At the r2SCAN level, Hf2B3C [Imm2, no. 44] shows a volume of 9.6 Å³ per atom. At the PET-OMat-S (machine-learned potential) level, BaPtGa [P213] shows a volume of 27.7 Å³ per atom. According to PET-OMAD-S (machine-learned potential), MgPb2Sn2Te5 [Cm] has a volume of 30.9 Å³ per atom. At the PET-OMAD-S (machine-learned potential) level, Hg2SeTe [I-42m, no. 121] shows a volume of 31.6 Å³ per atom. At the PBEsol level, ZnHgGe2P2As2 [P1, no. 1] shows a volume of 22.3 Å³ per atom. According to HSE06, In3GaAsPSb2 [Amm2, no. 38] has a volume of 29.5 Å³ per atom. At the r2SCAN level, Sr2LaAl2Ge4 [C2/m] shows a volume of 23.9 Å³ per atom. According to SevenNet-0 (machine-learned potential), CaLaGeSn [C2, no. 5] has a volume of 29.1 Å³ per atom. At the PBEsol level, Pd5Ni7 [C2/m, no. 12] shows a volume of 12.3 Å³ per atom. At the PET-OMat-S (machine-learned potential) level, MgCd3Se2Te2 [Cm, no. 8] shows a volume of 32.2 Å³ per atom. At the r2SCAN level, LaRhGe [I41md] shows a volume of 22.6 Å³ per atom. According to SevenNet-0 (machine-learned potential), ScIr2As2 [Fmmm] has a volume of 17.4 Å³ per atom. According to LDA, Zn3Al3As2PS3 [Cm, no. 8] has a volume of 20.0 Å³ per atom. According to PBEsol, Mg3WN3 [Cmcm] has a volume of 11.4 Å³ per atom. At the r²SCAN+rVV10 level, CsKRb2Ca4As4 [I4mm] shows a volume of 34.7 Å³ per atom. According to r2SCAN, Zr4Se3S [I4mm, no. 107] has a volume of 20.2 Å³ per atom.